Computed values

Task: estimate the r²SCAN result for tetragonal KNaNbO5Pr (P4/nmm) (T/K = 300).
Answer: cubic force at classical thermal amplitudes (% of harmonic) 16, four-phonon scattering as a percentage of all scattering of heat-carrying phonons 11 and percentage of κ_lat carried by phonon coherences 12

Task: estimate the r²SCAN result for orthorhombic CdLi2O4Si (Pmn21) (T/K = 300).
Answer: lattice thermal conductivity (kL) 6.7 W/(m K), lattice thermal conductivity κl in the absence of isotopic disorder 6.9 W/(m K), lattice thermal conductivity at a crystallite size of 100 nm 4.0 W/(m K), phonon thermal diffusivity 2.5 mm²/s, CV/V 2.64 MJ/(m³ K) and heat-capacity-weighted relative anharmonic linewidth (% of phonon frequency) 1.8

Q: What does r²SCAN give for cubic ordered W0.875Mo0.125 (Im-3m) (T/K = 300)?
A: The median heat-carrier MFP is 110 nm, the v_median of heat-carrying phonons is 2.6 km/s and the median phonon lifetime (heat-carrying modes) is 49 ps.

Task: estimate the r²SCAN result for monoclinic ErTaO4 (erbium tantalate) (P2/c).
Answer: rms vibrational amplitude of O in the a direction at 298 K 0.074 Å, √⟨u_b²⟩ of O at 298 K 0.076 Å and u_rms,∥c(O, 298 K) 0.076 Å

Q: What does r2SCAN + spin-orbit coupling give for free carriers (electrons) in triclinic ZnC8O4F4·4H2O (P-1) (remark: The electrons are so heavy that they may hop rather than move in bands, which the calculation assumes)?
A: The Seebeck coefficient S at T = 600 K and doping concentration 1e+18 cm⁻³ is -733 μV K⁻¹, the Seebeck coefficient S at T = 600 K and doping concentration 1e+19 cm⁻³ is -534 μV K⁻¹, the Seebeck coefficient S at T = 600 K and doping concentration 1e+20 cm⁻³ is -335 μV K⁻¹ and the Seebeck coefficient S at T = 600 K and doping concentration 1e+21 cm⁻³ is -131 μV K⁻¹.

Task: estimate the PBEsol+U result for triclinic Cu5O13Sc5 (P1).
Answer: highest electromechanical coupling k² in the thickness-shear mode 4.7 %, max. e31,f (clamped film) 2.20 C m⁻² and maximum thin-film energy harvesting figure of merit 11.7 GPa

Q: What does r²SCAN give for monoclinic Nb2O13Se4 (Pc)?
A: The largest component of the Pockels tensor is 2.32 pm/V, the maximum n³r is 18.9 pm/V and the max. EO figure of merit n³r/εr (εr parallel to the field) is 1.43 pm/V.

Q: What does HSE06 give for beta-BaO14P4V2?
A: The high-frequency relative permittivity is 2.78, the refraction index is 1.67, the birefringence is 0.029, the sub-bandgap reflectance is 0.063 and the high-frequency polarizability α∞ is 25.4 Å³ per formula unit.

Q: What does r²SCAN give for K4Al3Si3O12Cl (P-43n) (at 300 K)?
A: The wavenumber below which modes carry 50% of the heat in a polycrystal with 100 nm grains is 80 cm^-1 and the wavenumber below which modes carry 90% of the heat in a polycrystal with 100 nm grains is 457 cm^-1.

Q: What does HSE06 + spin-orbit coupling give for free carriers (electrons) in triclinic Al4O9Sr3 (P-1)?
A: The peak τ-scaled power factor σS²/τ at 300 K is 2.7 ×10¹⁰ W/(m K² s), the peak τ-scaled power factor σS²/τ at 600 K is 7.5 ×10¹⁰ W/(m K² s) and the peak τ-scaled power factor σS²/τ at 900 K is 13 ×10¹⁰ W/(m K² s).

Task: estimate the r2SCAN + spin-orbit coupling result for holes in CsGa3 (I-4m2) (remark: The undoped crystal's own electrons and holes change the coefficient by 10 μV/K or more up to 10¹⁹ per cm³ at 600 K and up to 10²⁰ at 900 K, and the second set's often at heavier doping and lower temperature too. Those values hang on the gap, and on giving electrons and holes the same relaxation time. r2SCAN usually makes a gap too narrow. HSE06 gives these bands a gap of 0.43 eV).
Answer: peak τ-scaled power factor σS²/τ at 300 K 35 ×10¹⁰ W/(m K² s), peak τ-scaled power factor σS²/τ at 600 K 71 ×10¹⁰ W/(m K² s) and peak τ-scaled power factor σS²/τ at 900 K 83 ×10¹⁰ W/(m K² s)

Q: What does r²SCAN give for cubic PdAs2 (palladium diarsenide) (Pa-3)?
A: The λe-ph is 0.10, the Σλ_ν/λ for the three lowest phonon branches (ν = 1–3) is 16 %, the superconducting Tc is 0.00 K, the superconducting critical temperature Tc (anisotropic calculation) is 0.00 K, the renormalized Sommerfeld coefficient γ0(1 + λep) is 1.1 mJ/(K² mol of formula units) and the spin-summed Fermi-level DOS is 0.15 per eV per atom.